Simulation summary

lanthanum tin selenide LaSnSe (#129), (100) facet, 8.4 Å slab; HSE12 (remark: doubtful); theoretical direct gap E_g,dir 0.513 eV
In4S3Se3 (Pm), sheet, 1 layer; rVV10; theoretical direct gap E_g,dir 0.362 eV
Na2CsH2F(010) (#71), 11.5 Å slab; HISS+SOC; theoretical direct gap E_g,dir 4.197 eV
rubidium beryllium fluoride RbBeF3 (#19), (001) facet, 12.5 Å slab; SCAN+rVV10; theoretical direct gap E_g,dir 7.236 eV
cesium magnesium iodide Cs2MgI4 (#139), (100) facet, 14.5 Å slab; TASK; theoretical direct gap E_g,dir 4.808 eV
Mo3S2Se3Te (Cm); HSE06+D3(BJ); theoretical direct gap E_g,dir 1.770 eV; direction-averaged hole mass m_h (harmonic mean) 0.854 m₀
CsNaMgO2 (C2/c), (110) surface, 10.0 Å film; HSE06; theoretical direct gap E_g,dir 2.383 eV
SnCs2Cl4Br2(100) (#139), 3.8 Å slab; PBEsol; theoretical direct gap E_g,dir 2.624 eV
zinc silicate(101) (#121), 12.1 Å slab; HSE06; theoretical direct gap E_g,dir 4.725 eV; vs experimental value: bulk Zn2SiO4 (willemite, R-3): band gap = 5.4 eV
GeSeTe (P21/m), sheet, 1 layer; LDA; theoretical direct gap E_g,dir 0.192 eV
MgHg2SeTe2 (Cm), (010) surface, 6.8 Å film; HSE06; theoretical direct gap E_g,dir 2.007 eV
hafnium tin selenide Hf3SnSe8 (#10), freestanding sheet, 2L; HSE06+D3; theoretical direct gap E_g,dir 0.985 eV